First-principles data

formula & space group & system & functional & E_f [eV] \\
\hline
Ti₃GeO₈ & P-4m2, No. 115 & neutral native oxygen interstitial, 48-atom supercell, referenced to the pure elements & PBEsol & 1.0 \\